First-principles data

Crystal  Case  Method  Remark  Interatomic distance between bonded Cu and H atoms [Å]  Shortest Cu–Cu bond [Å]  Upper end of the Cu–Cu bond-length range [Å]  Copper–boron bond distance to the adsorbate [Å]
adsorbate-free Cu(111)  surface Cu atom (bonded to H and 9 Cu, and to B of the adsorbate; 0.1 Å above the adsorbate-free surface's top heavy atom) beside the adsorbed product of the step BH3 → BH2* + H*, θ = 1.14 nm⁻²  r2SCAN+rVV10  the product may have lower forms  1.72  2.51  2.57  2.01